Computed values

| crystal | space group | theory | result |
|---|---|---|---|
| Ga5ZnSc | No. 123 | DFT (r2SCAN) | Sc 3d orbital occupancy per atom 2.1; Sc 3d-band center vs. E_F (occupied states) -2.55 eV; Zn 3d orbital occupancy per atom 9.9; Zn 3d-band center vs. E_F (occupied states) -8.40 eV; Ga 4s orbital occupancy per atom 1.2; Ga 4s-band center vs. E_F (occupied states) -6.37 eV |
| SnGaCa4 | No. 15 | DFT (r2SCAN) | formation energy -0.53 eV per atom |
| HfRuPtCu | Pmmm | DFT (r2SCAN) | Hf 5d orbital occupancy per atom 3.0; Hf 5d-band center vs. E_F (occupied states) -3.13 eV; Ru 4d orbital occupancy per atom 7.5; Ru 4d-band center vs. E_F (occupied states) -1.98 eV; Pt 5d orbital occupancy per atom 8.9; Pt 5d-band center vs. E_F (occupied states) -3.73 eV |
| C15H16F3NO4 | No. 2 | r2SCAN+rVV10 | C 2p orbital occupancy per atom 2.6; centre of gravity of the occupied C 2p states with respect to the top of the valence band -5.40 eV; H 1s orbital occupancy per atom 0.7; centre of gravity of the occupied H 1s states with respect to the top of the valence band -5.66 eV; O 2p orbital occupancy per atom 4.5; centre of gravity of the occupied O 2p states with respect to the top of the valence band -4.09 eV |
| AgPt2Mg3Y3 | No. 189 | DFT (r2SCAN) | PDOS(E_F) of yttrium 4d orbitals per eV per atom of Y 1.27; PDOS(E_F) of platinum 5d orbitals per eV per atom of Pt 0.16; PDOS(E_F) of silver 4d orbitals per eV per atom of Ag 0.045 |
| K2MgZr2Se6 | C2/m | hybrid DFT (HSE06) | computed direct band gap 2.40 eV; computed energy gap including spin-orbit interaction 1.70 eV; computed spin-orbit-corrected direct band-gap energy 2.25 eV |
| V2RhIr | Cmmm | DFT (r2SCAN) | formation energy -0.49 eV per atom |
| YZr4N6 | Cmcm | DFT (r2SCAN) | ε_1 at 633 nm 5.2; imaginary part of the dielectric function at 633 nm 0.98 |
| pyrochlore Y2Hf2O7 | Fd-3m | DFT (r2SCAN) | G 103 GPa; elastic modulus 260 GPa; ν 0.26; D_calc 7.51 g cm⁻³; modulus of hydrostatic compression 182 GPa; universal anisotropy index A^U 0.02 |
| Sr6AsN2Cl3 | No. 12 | r2SCAN+rVV10 | average Sr Bader charge 1.44 e; average As Bader charge -1.97 e; average N Bader charge -2.02 e; average Cl Bader charge -0.88 e |
| ZnAu4Ag | No. 12 | DFT (r2SCAN) | G 17.3 GPa; elastic modulus 49.8 GPa; ν 0.44; D_calc 15.7 g cm⁻³; modulus of hydrostatic compression 138 GPa; universal anisotropy index A^U 2.1 |
| YMo2Fe10 | Immm | DFT (r2SCAN) | PDOS(E_F) of yttrium 4d orbitals per eV per atom of Y 0.36; PDOS(E_F) of molybdenum 4d orbitals per eV per atom of Mo 0.64; PDOS(E_F) of iron 3d orbitals per eV per atom of Fe 0.47 |